At the r2SCAN level, FeCoP2 [Pmc21] shows a bulk elastic modulus of 206 GPa.
At the r2SCAN level, Cs2TcF6 [P-3m1] shows a bulk elastic modulus of 26 GPa.
According to r2SCAN+rVV10, Bi2GaLa [P4/mmm] has a bulk elastic modulus of 57 GPa.
According to r2SCAN, AsSc4Se2Te [P2/m] has a bulk elastic modulus of 81 GPa.
At the r2SCAN level, CaO4Rh2 [Pnma] shows a bulk elastic modulus of 203 GPa.
According to r2SCAN, Al3Cu2PdSc3 [P-62m] has a bulk elastic modulus of 109 GPa.
According to r2SCAN, GaLa3Mg2 [Cmmm] has a bulk elastic modulus of 39 GPa.
At the r2SCAN level, Al2Au3Ti [P6_3/mmc] shows a bulk elastic modulus of 129 GPa.
At the r2SCAN level, AgBiPd4 [C2/m] shows a bulk elastic modulus of 140 GPa.
At the r2SCAN level, Pd8Pt2Sn [C2/m] shows a bulk elastic modulus of 195 GPa.
At the r2SCAN level, As4CaHfY2 [P2/m] shows a bulk elastic modulus of 82 GPa.
According to r2SCAN, AlAuNiTi [F-43m] has a bulk elastic modulus of 165 GPa.
According to r2SCAN+U, Ca2Fe3O24P6Sb [R3] has a bulk elastic modulus of 108 GPa.
At the r2SCAN level, PdTi3Zn2 [Pmmm] shows a bulk elastic modulus of 129 GPa.
According to r2SCAN, Ir2RhV [Ama2] has a bulk elastic modulus of 326 GPa.
According to r2SCAN+rVV10, C12H10O16Tb2 [P-1] has a bulk elastic modulus of 48 GPa.
According to r2SCAN+U, ZnMnTi2O6 [R3] has a bulk elastic modulus of 182 GPa.
According to r2SCAN, B6Cs2H6 [Fm-3m] has a bulk elastic modulus of 14 GPa.
At the r2SCAN+rVV10 level, Cl6Eu4O [P6_3mc] shows a bulk elastic modulus of 44 GPa.
According to r2SCAN, As2TiW [Imm2] has a bulk elastic modulus of 171 GPa.
According to r2SCAN, AsDyPd [Pnma] has a bulk elastic modulus of 117 GPa.
At the r2SCAN level, CInTiV [P-3m1] shows a bulk elastic modulus of 144 GPa.
At the r2SCAN level, Ba2BiTeO6 [Fm-3m] shows a bulk elastic modulus of 125 GPa.
At the r2SCAN level, Ca2CoCuN [P4/mmm] shows a bulk elastic modulus of 76 GPa.